First-principles data

Na2Sn2W3O12 (I213), (211) surface by r2SCAN (remark: perhaps lowered by a distortion) → surface energy 0.34 J/m2
PaVO5 (Pma2), (210) surface by r2SCAN → surface energy 0.73 J/m2
Zn₉In₁₄Te₆Se₂₄(001) surface (C2) by r2SCAN+rVV10 → surface energy 0.69 J/m2
CoPt(101) surface (P4/nmm) by r2SCAN (remark: perhaps lowered by a distortion) → surface energy 1.97 J/m2
NaLaSb2O7 (Imma), (031) surface by r2SCAN → surface energy 1.42 J/m2
Ru₃BeO(0001) surface (P3m1) by r2SCAN → surface energy 1.56 J/m2
BaIr4Sb12 (Im-3), (110) surface by r2SCAN+rVV10 → surface energy 0.92 J/m2
Sc₄Hg₂C₃(0001) surface (P-3m1) by r2SCAN → surface energy 0.46 J/m2
Ca₄La₆IrPd₃₉Al₁₀(102) surface (Pmm2) by r2SCAN → surface energy 1.45 J/m2
LaAcCoAlO6 (F-43m), (311) surface, no spin by r2SCAN → surface energy 1.90 J/m2
LuHfTaN₄(010) surface (P2₁/c) by r2SCAN → surface energy 1.67 J/m2
Mg₂₅Al₂O₂₈(111) surface (C2/m) by r2SCAN → surface energy 1.43 J/m2
K3Ta4N8 (P-4), (101) surface by r2SCAN → surface energy 1.16 J/m2
AgCu₁₅InB₁₅S₃₂(101) surface (P-4) by r2SCAN → surface energy 0.38 J/m2
GeS₂(01-18) surface (R-3m) by r2SCAN+rVV10 → surface energy 0.24 J/m2
HgZr₄N₃(10-11) surface (P6₃/mmc) by PBEsol → surface energy 1.94 J/m2
Zr₂RhB₆(311) surface (Pbam) by r2SCAN → surface energy 2.14 J/m2
Ta₂NiRu(001) surface (Cmcm) by r2SCAN → surface energy 2.47 J/m2
Zr₆Ru₆OsAl(02-21) surface (R-3) by r2SCAN → surface energy 2.55 J/m2
Pt4CuAl (Cm), (001) surface by LDA → surface energy 1.62 J/m2
Ac₂SeS(10-17) surface (R-3m) by r2SCAN → surface energy 0.76 J/m2
BeZn2Si3As6 (Pna21), (100) surface by r2SCAN → surface energy 0.74 J/m2
Ni6Ge2B (P-62m), (11-20) surface, no spin by r2SCAN → surface energy 1.94 J/m2
Lu₂Hf₂O₇(110) surface (C2/m) by r2SCAN → surface energy 1.35 J/m2